DFT (LDA) predicts that Hf0.5Zr0.5O2 (polar orthorhombic Pca2₁) doped with Gd on 12.5% of the cation sublattice and charge-balanced by vacancies on 3.12% of O sites (ε = 0% (biaxial), (001) film, Hf14Zr14Gd4O62 SQS supercell, uniform P reversal, oxygen moving across the cation planes via a Pbcm structure) (remark: the same calculation in r2SCAN+rVV10 missed its lab check; real films switch at far lower fields) has an Ec,int from the path's maximum slope, forward direction of 21.3 MV/cm and an intrinsic coercive field from the maximum slope of the switching path, backward of 29.5 MV/cm.
DFT-r2SCAN gives Mg-Hf co-doped wurtzite AlN with 16.7% Mg and 16.7% Hf on the cation sites (biaxially strained (-2%) (0001) film, single Al32Mg8Hf8N48 SQS, coherent polarization reversal through the layered hexagonal phase) (remark: the same calculation in r2SCAN+rVV10 missed its lab check; real films switch at far lower fields) an Ec,int from the path's maximum slope, forward direction of 33.0 MV/cm and an intrinsic coercive field from the maximum slope of the switching path, backward of 32.7 MV/cm.
DFT-r2SCAN predicts that ZrO2 (polar orthorhombic Pca2₁) doped with Nd on 6.25% of the cation sublattice and charge-balanced by vacancies on 1.56% of O sites (ε = +2% (biaxial), (111) film, Zr30Nd2O63 SQS supercell, uniform P reversal, oxygen moving across the cation planes via a Pbcm structure) (remark: the same calculation in r2SCAN+rVV10 missed its lab check; real films switch at far lower fields) has an Ec,int from the path's maximum slope, forward direction of 16.4 MV/cm and an intrinsic coercive field from the maximum slope of the switching path, backward of 15.3 MV/cm.
DFT-r2SCAN predicts that Hf0.5Zr0.5O2 (polar orthorhombic, No. 29) doped with Y on 12.5% of cation sites and F on 6.25% of anion sites (fully relaxed, one Hf14Zr14Y4O60F4 SQS, uniform shift-across (SA) switching path through Pbcm, O passing through the cation planes) (remark: the same calculation in r2SCAN+rVV10 missed its lab check; real films switch at far lower fields) has an Ec,int from the path's maximum slope, forward direction of 16.2 MV/cm and an intrinsic coercive field from the maximum slope of the switching path, backward of 15.7 MV/cm.
DFT-PBEsol gives polar orthorhombic (Pca21) ZrO2 with Ti on 12.5% of the cation sites ((001) film at 0% biaxial strain, one quasi-random Zr28Ti4O64 cell, uniform polarization reversal through the tetragonal structure) (remark: the same calculation in r2SCAN+rVV10 missed its lab check; real films switch at far lower fields) an Ec,int from the path's maximum slope, forward direction of 9.7 MV/cm and an intrinsic coercive field from the maximum slope of the switching path, backward of 9.7 MV/cm.
r²SCAN+rVV10 gives polar orthorhombic (Pca21) Hf0.5Zr0.5O2 with N on 3.12% of the anion sites and compensating vacancies on 1.56% of the O sites ((111) film at -2% biaxial strain, one quasi-random Hf16Zr16O61N2 cell, uniform polarization reversal with oxygen crossing the cation planes, through Pbcm) (remark: this method missed its lab check; real films switch at far lower fields) an Ec,int from the path's maximum slope, forward direction of 17.4 MV/cm and an intrinsic coercive field from the maximum slope of the switching path, backward of 17.3 MV/cm.
r²SCAN+rVV10 predicts that polar orthorhombic (Pca21) ZrO2 with In on 6.25% of the cation sites and compensating vacancies on 1.56% of the O sites ((111) film at 0% biaxial strain, one quasi-random Zr30In2O63 cell, uniform polarization reversal with the polar and spacer layers swapping roles) (remark: this method missed its lab check; real films switch at far lower fields) has an Ec,int from the path's maximum slope, forward direction of 8.2 MV/cm and an intrinsic coercive field from the maximum slope of the switching path, backward of 7.7 MV/cm.
DFT-PBEsol gives ferroelectric orthorhombic (Pca2_1) ZrO2 with 3.12% uncompensated oxygen vacancies (per O site) ((111) film, +2% biaxial strain, Zr32O62 supercell, uniform polarization reversal via the tetragonal phase) (remark: the same calculation in r2SCAN+rVV10 missed its lab check; real films switch at far lower fields) an Ec,int from the path's maximum slope, forward direction of 9.8 MV/cm and an intrinsic coercive field from the maximum slope of the switching path, backward of 8.8 MV/cm.
r²SCAN+rVV10 predicts that HfO2 (polar orthorhombic Pca2₁) doped with Er on 6.25% of the cation sublattice and charge-balanced by vacancies on 1.56% of O sites (ε = -2% (biaxial), (001) film, Hf30Er2O63 SQS supercell, uniform P reversal along the tetragonal-mediated path) (remark: this method missed its lab check; real films switch at far lower fields) has an Ec,int from the path's maximum slope, forward direction of 15.6 MV/cm and an intrinsic coercive field from the maximum slope of the switching path, backward of 11.7 MV/cm.
DFT-r2SCAN gives Hf0.5Zr0.5O2 (polar orthorhombic Pca2₁) doped with Sr on 6.25% of the cation sublattice and charge-balanced by vacancies on 3.12% of O sites (ε = -2% (biaxial), (111) film, Hf15Zr15Sr2O62 SQS supercell, uniform P reversal, oxygen moving across the cation planes via a Pbcm structure) (remark: the same calculation in r2SCAN+rVV10 missed its lab check; real films switch at far lower fields) an Ec,int from the path's maximum slope, forward direction of 16.1 MV/cm and an intrinsic coercive field from the maximum slope of the switching path, backward of 18.4 MV/cm.
r²SCAN+rVV10 gives Sc-substituted wurtzite ZnO (cation-site fraction 12.5%) with compensating cation vacancies (cation-site fraction 6.25%) (stress-free, one Zn39Sc6O48 SQS, homogeneous ferroelectric reversal along the path through the layered-hexagonal nonpolar reference) (remark: this method missed its lab check; real films switch at far lower fields) an Ec,int from the path's maximum slope, forward direction of 7.9 MV/cm and an intrinsic coercive field from the maximum slope of the switching path, backward of 4.9 MV/cm.
DFT-PBEsol gives Hf0.5Zr0.5O2 (polar orthorhombic Pca2₁) doped with Zn on 3.12% of the cation sublattice and charge-balanced by vacancies on 1.56% of O sites ((001) film, +2% biaxial strain, Zr16Hf15ZnO63 SQS cell, homogeneous polarization switching with polar and spacer layers interchanged) (remark: the same calculation in r2SCAN+rVV10 missed its lab check; real films switch at far lower fields) an Ec,int from the path's maximum slope, forward direction of 24.3 MV/cm and an intrinsic coercive field from the maximum slope of the switching path, backward of 21.8 MV/cm.
DFT (LDA) predicts that polar orthorhombic (Pca21) ZrO2 with V on 3.12% of the cation sites and N on 1.56% of the anion sites (stress-free, one quasi-random Zr31VO63N cell, uniform polarization reversal with the polar and spacer layers swapping roles) (remark: the same calculation in r2SCAN+rVV10 missed its lab check; real films switch at far lower fields) has an Ec,int from the path's maximum slope, forward direction of 9.7 MV/cm and an intrinsic coercive field from the maximum slope of the switching path, backward of 8.3 MV/cm.
r²SCAN+rVV10 predicts that wurtzite GaN with 33.3% Gd on the cation sublattice (biaxially strained (-2%) (0001) film, single Ga32Gd16N48 SQS, coherent polarization reversal through the layered hexagonal phase) (remark: this method missed its lab check; real films switch at far lower fields) has an Ec,int from the path's maximum slope, forward direction of 38.0 MV/cm and an intrinsic coercive field from the maximum slope of the switching path, backward of 37.6 MV/cm.
DFT (LDA) gives HfO2 (polar orthorhombic Pca2₁) doped with Gd on 12.5% of the cation sublattice and charge-balanced by vacancies on 3.12% of O sites (ε = +2% (biaxial), (111) film, Hf28Gd4O62 SQS supercell, uniform P reversal, oxygen moving across the cation planes via a Pbcm structure) (remark: the same calculation in r2SCAN+rVV10 missed its lab check; real films switch at far lower fields) an Ec,int from the path's maximum slope, forward direction of 23.5 MV/cm and an intrinsic coercive field from the maximum slope of the switching path, backward of 31.6 MV/cm.
DFT (LDA) predicts that ZrO2 (polar orthorhombic Pca2₁) doped with Er on 6.25% of the cation sublattice and charge-balanced by vacancies on 1.56% of O sites (ε = 0% (biaxial), (001) film, Zr30Er2O63 SQS supercell, uniform P reversal, oxygen moving across the cation planes via a Pbcm structure) (remark: the same calculation in r2SCAN+rVV10 missed its lab check; real films switch at far lower fields) has an Ec,int from the path's maximum slope, forward direction of 16.5 MV/cm and an intrinsic coercive field from the maximum slope of the switching path, backward of 15.3 MV/cm.